Calculated properties

When the reaction Ru(acac)3* → Ru(CH3C(O)CHC(CH2)O)(acac)2* + H* on Ru(0001) precovered with 13.2 Al per nm² (1.59 nm² cell, acac: acetylacetonate) is calculated with rev-vdW-DF2 (remark: the surface itself rearranges; the search may have missed a lower arrangement of the layer), the C-H distance in the transition state (breaking bond) is 1.53 Å and the magnitude of the transition state's imaginary frequency (rigid slab) is 1268 cm-1. When the H-transfer step from adsorbed Rh(CH<sub>2</sub>CHCH<sub>2</sub>)<sub>3</sub> to the Rh(211) surface, Rh(CH<sub>2</sub>CHCH<sub>2</sub>)<sub>3</sub>* → Rh(CH<sub>2</sub>CHCH<sub>2</sub>)<sub>2</sub>(CH<sub>2</sub>CHCH)* + H* is calculated with rev-vdW-DF2 (remark: it probably has a faster way to split), the C-H distance in the transition state (breaking bond) is 1.65 Å, the magnitude of the transition state's imaginary frequency (rigid slab) is 794 cm-1, the net Bader charge on the adsorbate in the transition state is -0.34 e and the zero-point correction to the forward barrier is -0.13 eV. When the reaction Mo(CH2CHCH2)Cp(CO)2* → Mo(cyclo[CCHCHCHCH])(CH2CHCH2)(CO)2* + H* on Mo(321) is calculated with rev-vdW-DF2 (remark: a lower path, on which other bonds change too, may exist; the barrier may be far too high, as the path may not begin at the reactant's lowest pose), the C-H distance in the transition state (breaking bond) is 1.53 Å, the magnitude of the transition state's imaginary frequency (rigid slab) is 1013 cm-1, the net Bader charge on the adsorbate in the transition state is -2.81 e and the zero-point correction to the forward barrier is -0.03 eV.